DFT results

formula, case, theory, remark, "E_t − E_v (+6/+5), a-In2O3 [eV]", "E_t − E_v (+5/+3), a-In2O3 [eV]"
V_O + SH complex near the a-HfO2/a-In2O3 interface, "depth in a-In2O3 = 0.6 Å, relative to interface 1", TASK, one site in one model; the glass itself may hold the carrier; the passivant doesn't stay bonded at the defect; includes a wider rearrangement of the stack; its depth differs with its charge; the same calculation in HSE06 missed its lab check, 0.83, 0.66